At the r2SCAN meta-GGA level, gold replacing hafnium in monoclinic hafnia in P2₁/c (net spin 0 μB at charge -3 and 1 μB at charge -4) (remark: it has rearranged away from the named sites; one charge is never the lowest (negative U); the host also self-traps holes; such values missed their lab check) shows an emission linewidth at 0 K for hole capture by the -4 charge state of 0.48 eV.

At the HISS level, S on Si's site next to interstitial N in diamond cubic Si in Fd-3m (net spin 0 μB at charge +1 and 1 μB at charge 0) (remark: depends on the cell's size; such values missed their lab check) shows an emission linewidth at 0 K for hole capture by the 0 charge state of 0.07 eV.